Computed values

[r2SCAN meta-GGA] InGaZnO₄ in the amorphous state, O atom (bonded to 2 In, 1 Ga and 1 Zn; 3.33 Å from the defect) at interstitial H (charge +1; as a hydroxyl; nearest metals Ga at 2.5 Å, Zn at 2.5 Å, Zn at 2.7 Å, Ga at 2.8 Å and Ga at 3.0 Å) (remark: not checked against measurements; a learned potential made the glass; includes a lasting rearrangement of the glass; without the cell's charged background, about 0.2 eV higher per unit of positive charge; with the core hole its sign may differ): initial-state O 1s binding-energy shift (relative to its element's mean in the defect-free film) = 0.20 eV, initial-state O 1s binding-energy shift (relative to the same atom without the defect) = 0.00 eV